Simulation summary

We ran DFT (PBE) on NiTi₃Si₄ in Pm and found that its near-Fermi-level density of states (DOS, window half-width ≈ 0.2 eV) is 0.485 states/eV per atom. We ran DFT (PBE) on NbTa₂N₃ in P-62m (biaxial ε_∥ = -1%, (0001) plane) and found that its lattice strain Δd/d_0 of the (0001) planes is 0.359 %. We ran DFT (PBEsol) on TaY₃O₇ in C222₁ and found that its m_h* (harmonic average over directions) is 1.843 m₀. When InZnCuSb₂ in Pmmm (at p = 3 GPa) is calculated with r2SCAN meta-GGA (remark: doubtful), the Fermi-level density of states is 0.431 states/eV per atom. We ran TPSS on Pb2SSe in P4/mmm (+3% uniaxial strain along [001]) and found that its strain energy per atom is 9.001 meV/atom and its uniaxial normal stress (compression negative) is 3.210 GPa. We ran PET-OMAD-S (machine-learned potential) on Ag3AsSe3 in R3c (+1.5% biaxial strain in the (0001) plane, other dimensions held) (remark: doubtful: this method may have relaxed the cell to another structure than the given one) and found that its strain energy per atom is 0.321 meV/atom and its average in-plane normal stress (+ tensile, − compressive) is 0.341 GPa. We ran PBE0 on cubic barium zirconium oxide in Pm-3m (+1.5% (001) biaxial strain, out-of-plane dimension fixed) and found that its computed direct gap E_g,dir is 5.615 eV. Experimentally, unstrained BaZrO3 (cubic perovskite, Pm-3m) has a smallest direct gap of 5.3 eV (Gamma-Gamma). We ran r2SCAN+D3(BJ) on Zn₅CdOTe₅ in P3m1 (remark: doubtful: the gap is so narrow that the bands may be inverted) and found that its m_h* (harmonic average over directions) is 0.276 m₀. We ran DFT (PBE) on PdNiSi2 in Pmn21 (-3.6% biaxial strain in the (010) plane) and found that its near-Fermi-level density of states (DOS, window half-width ≈ 0.2 eV) is 0.284 states/eV per atom. We ran PBE+U on K2MnV2O7 in P-421m and found that its formation energy from the elements is -2.40 eV/atom. We ran DFT (PBE) on Ni2GeSi in P21/m (remark: doubtful: it includes the strain energy of another functional's geometry) and found that its formation energy from the elements is -0.38 eV/atom. We ran DFT-LDA on AlB₃P₄ in P-6m2 and found that its computed band gap is 0.00 eV. We ran DFT (PBE) on CaTiO2S in P4/mmm and found that its K_0 is 119 GPa. When SrCeO₃ (strontium cerium oxide) in P3m1 is calculated with DFT (PBE), the Debye characteristic temperature from elastic data is 281.9 K. We ran PET-OMat-S+D3(BJ) (machine-learned potential) on ordered Hf₀.₇₅Zr₀.₂₅Se₂ in C2/m (biaxial ε_∥ = -2%, (100) plane) and found that its average volume per atom is 23.6 Å³ per atom. When K2EuNb2O7 in I4/mmm is calculated with PBE+U, the magnetic moment per atom is 0.00 μB per atom.